Computed values

Calculations on a single W-for-Mo substitution in a freestanding 2H-MoS2 monolayer strained in plane to εxx = εyy = +4% with HSE (remark: not checked against measurements) yield a formation energy when neutral (from bcc W and bcc Mo) of 0.13 eV.
Calculations on Ag on Pd's site in free-standing monolayer PdS2 (pentagonal) with r2SCAN+rVV10 (remark: not checked against measurements) yield a formation energy when neutral (from fcc Ag and fcc Pd) of 1.37 eV.
Calculations on the F-on-S substitutional defect in unsupported monolayer 2H-WS2 subjected to 2% equibiaxial compression with r2SCAN+rVV10 (remark: a lower bound, as the guest's own compounds aren't counted; not checked against measurements) yield a formation energy when neutral (W-rich, with F from F2 gas) of -1.63 eV and a formation energy when neutral (S-rich, with F from F2 gas) of -0.38 eV.
With r2SCAN+rVV10, we obtain for a vacancy of Mo beside O on Se's site in free-standing monolayer 2H-MoSe2 (remark: not checked against measurements) a formation energy when neutral (from O2 gas, bcc Mo and solid Se) of 4.24 eV.
With HSE, we obtain for substitutional Fe on the Zr site in freestanding 1T-ZrSe2 monolayer (remark: depends on the cell's size; a hybrid suits the metal reservoir poorly; a lower bound, as the guest's own compounds aren't counted; not checked against measurements) a formation energy when neutral (Zr-rich, with Fe from bcc Fe) of 4.44 eV and a formation energy when neutral (Se-rich, with Fe from bcc Fe) of -0.26 eV.
With rev-vdW-DF2, we obtain for substitutional Sb on the Hf site in freestanding 1T-HfS2 monolayer (remark: a lower bound, as the guest's own compounds aren't counted; not checked against measurements) a formation energy when neutral (Hf-rich, with Sb from solid Sb) of 4.81 eV and a formation energy when neutral (S-rich, with Sb from solid Sb) of 0.10 eV.
With r2SCAN+rVV10, we obtain for OH on S's site in free-standing monolayer SnS (puckered) (remark: a lower bound, as the guest's own compounds aren't counted; not checked against measurements) a formation energy when neutral (Sn-rich, with O from O2 gas and H from H2 gas) of -1.51 eV and a formation energy when neutral (S-rich, with O from O2 gas and H from H2 gas) of -0.74 eV.
With HSE, we obtain for the Cl-on-Se substitutional defect in unsupported monolayer 2H-WSe2 subjected to 2% equibiaxial compression (remark: not checked against measurements) a formation energy when neutral (from Cl2 gas and solid Se) of 1.46 eV.
With HSE, we obtain for Si_Ge point defect in unsupported puckered 2D GeS (remark: a lower bound, as the guest's own compounds aren't counted; not checked against measurements) a formation energy when neutral (Ge-rich, with Si from diamond-structure Si) of 0.25 eV and a formation energy when neutral (S-rich, with Si from diamond-structure Si) of -0.19 eV.
With rev-vdW-DF2, we obtain for a vacancy of Sn beside an adatom of H in free-standing monolayer 1T-SnS2 (remark: a lower bound, as the guest's own compounds aren't counted; not checked against measurements) a formation energy when neutral (Sn-rich, with H from H2 gas) of 3.19 eV and a formation energy when neutral (S-rich, with H from H2 gas) of 2.08 eV.
With rev-vdW-DF2, we obtain for Nb on N's site in free-standing monolayer h-BN (remark: the same atoms are lower as another defect; depends on the cell's size; not checked against measurements) a formation energy when neutral (from bcc Nb and N2 gas) of 10.69 eV.
Calculations on F substitutional at the Te site of freestanding single-layer GaTe with r2SCAN+rVV10 (remark: a lower bound, as the guest's own compounds aren't counted; not checked against measurements) yield a formation energy when neutral (Ga-rich, with F from F2 gas) of -2.10 eV and a formation energy when neutral (Te-rich, with F from F2 gas) of -1.38 eV.
Calculations on Si substitutional at the S site of freestanding single-layer GaS with HSE (remark: not checked against measurements) yield a formation energy when neutral (from diamond-structure Si and α-S) of 3.41 eV.
Calculations on Te on the S sublattice in 2D Janus WSSe (2H, free-standing monolayer) with r2SCAN+rVV10 (remark: not checked against measurements) yield a formation energy when neutral (from solid Te and α-S) of 1.20 eV.
Calculations on a vacancy of Pt beside an adatom of H in free-standing monolayer 1T-PtSe2 with rev-vdW-DF2 (remark: depends on the cell's size; the same atoms are lower as another defect; not checked against measurements) yield a formation energy when neutral (from H2 gas and fcc Pt) of 2.86 eV.